Computed values

r2SCAN+U predicts that double perovskite ReMnCa2O6 has an electrons per atom (filled shells, Mn 3d) of 5.2, a band centre from the Fermi level (filled shells, Mn 3d) of -3.45 eV, an electrons per atom (filled shells, Re 5d) of 4.1, a band centre from the Fermi level (filled shells, Re 5d) of -6.23 eV, an electrons per atom (filled shells, O 2p) of 5.1 and a band centre from the Fermi level (filled shells, O 2p) of -4.69 eV. r2SCAN gives In2Ba7P (C2/c, #15) a nearest neighbours (Ba–P) of 3.27 Å and a nearest neighbours (Ba–In) of 3.47 Å. HSE06 gives CdLi4O3 (R-3m, #166) a calculated least direct gap of 4.22 eV and a calculated band gap with spin-orbit coupling of 4.13 eV. r2SCAN gives IrZrBa (P4/nmm, #129) a wavelength (dip in reflectance) of 630 nm and a reflectance (dip in reflectance) of 35 %.